Calculated properties

crystal & space group & case & method & remark & result \\
\hline
amorphous In-Ga-Zn oxide (In:Ga:Zn = 2:1:3) & - & O atom (neighbours In at 2.05 Å (which has 6 O), In at 2.07 Å (6 O), In at 2.29 Å (5 O), In at 2.50 Å (4 O); 3.19 Å from the defect) at an O vacancy holding one H (charge -1; as H on metal; the missing O was bonded to 2 In and 2 Zn; nearest metals In at 1.4 Å, In at 2.3 Å, Zn at 2.4 Å, Zn at 3.1 Å and Zn at 3.1 Å) & r²SCAN ΔSCF & not checked against measurements; a learned potential made the glass; it may ionize in a larger cell; metals trap two of the electrons, and in HSE06 such forms are almost never as stable as charge +1; without the cell's charged background, about 0.2 eV higher per unit of positive charge & O 1s core-level shift (CLS) from the mean O binding energy in the pristine film -0.71 eV \\
molybdenum phosphide & P-6m2 & Cl bound to the P vacancy, 6 Mo and 2 P around the chlorine atom & r²SCAN & rough, from a coarse k-mesh & defect relaxation volume 2.0 Å^3 \\
amorphous oxide of Ga and Zn in the atomic ratio 1:5 & - & O atom (bonded to 1 Ga and 2 Zn at 1.80 to 1.98 Å), undefected host, quenched structure no. 3 & LAK on r²SCAN geometries & such values missed their lab check; a learned potential made the glass & ¹⁷O NMR quadrupolar coupling parameter C_Q 4.44 MHz \\
zinc-blende indium phosphide & - & P-P pair (PIn–PIn), charge 0, C1 symmetry, local vibrational mode: the highest of 15 found about its light atoms & r²SCAN & further local modes may be missing & kinetic-energy weight of the mode on the defect P less distant from its closest P 0.55; modal kinetic energy fraction (one P at 2.22 Å from the defect P) 0.26; modal kinetic energy fraction (one P at 2.19 Å from the defect P) 0.16; θ from ⟨110⟩ of the vibrational motion, defect P with the shorter distance to its nearest P 12 ° \\
bilayer of GaSe-type Ga2SSe (S-Ga-Ga-Se from the bottom) on H-MoTe2 in AbA CbbC stacking & - & site order bottom to top, uppercase = anion, coherently strained layers & rev-vdW-DF2 & not checked against measurements; sensitive to the choice of valence shells & energy relative to AbA BaaB stacking 8.99 meV per unit cell; d_int (distance between the layers' facing atomic planes) 3.306 angstrom \\
glassy In2O3 & - & O atom (bonded to 4 In; 3.72 Å from the defect) at interstitial H (charge -1; as H on metal; nearest metals In at 2.1 Å, In at 2.2 Å, In at 2.4 Å, In at 2.5 Å and In at 3.2 Å) & LAK on r²SCAN geometries & such values missed their lab check; a learned potential made the glass; usually not the lowest form at this charge; includes a lasting rearrangement of the glass & ¹⁷O NMR quadrupolar coupling parameter C_Q -2.78 MHz \\
hydroxylated monoclinic HfO2(-111), with 2.3 terminal OH and 2.3 bridging OH per nm² & - & reaction O-H* + SiH2Me2 → O-SiHMe2* + H2 (first ligand exchange), 1.31 nm² cell & r²SCAN+rVV10 & other bonds change too & change in outward dipole moment per cell from the initial surface to the transition state 0.21 e Å; E_HOMO (slab, vs. vacuum, after reaction, any gas product removed) -6.29 eV; lowest unoccupied eigenvalue of the final-state slab (E_vac = 0, any gas-phase product removed) -1.66 eV; difference in surface-normal dipole per cell, reacted surface without any gaseous product minus the step's starting surface (positive towards the vacuum) 0.36 e Å \\
the reaction MoO2(CH3)I* → MoO2I* + CH3* on Mo(111) & - & - & harmonic transition-state theory on RPBE//rev-vdW-DF2 & a pose with a barely broken bond is lower & log₁₀(k_−1/s⁻¹), reverse step, per site with θ = 1 for each reacting adsorbate, T = 300 °C 9.3 \\
hexagonal La2O3 & P-3m1 & Sb on La's site, charge -1, spin 1/2, about Cs symmetry, nucleus: O with 5 La at 2.43 to 2.82 Å, 2.8 Å from the atom with the most spin & PBEsol on HSE06 geometries & this charge is never the stable one; the sign means little, as η is near 1 & CQ(¹⁷O) 0.24 MHz \\
hydroxylated α-cristobalite SiO2(101) (single silanols, 4.9 OH/nm²) & - & band of the C-C stretch of CH bonded to two C (mixed with the bend of CH bonded to two C; the 3rd highest in wavenumber of 4 such; one mode per cell) at the reacting site after the step O-H* + SiPh(OMe)3 → O-SiPh(OMe)2* + MeOH, simulation cell of 1.6 nm² & GGA-PBEsol & not checked against measurements; another conformer than in r2SCAN+rVV10; the product may have lower forms; rough, from few k-points & per-cell infrared absorption intensity summed over x and y in the surface plane 1.7 km/mol \\
diffusion of the pair of substitutional Si and a vacancy on Ta sites along the (10-13) twin boundary in WC-type TaN & - & - & RPBE & not checked against measurements; not relaxed in its magnetic state & point-defect segregation energy from bulk TaN (negative if exothermic) -2.99 eV \\
α-arsenic telluride & C2/m & Ti-for-As substitution (TiAs), 4i site, CN = 6 (Te), mean d = 2.87 Å & DD-RSH-CAM & a charge may not be stable; a further charge may be stable; this method missed its lab check & upper limit of the stable charge-state range 1 e; minimum stable charge q_min 0.00 e \\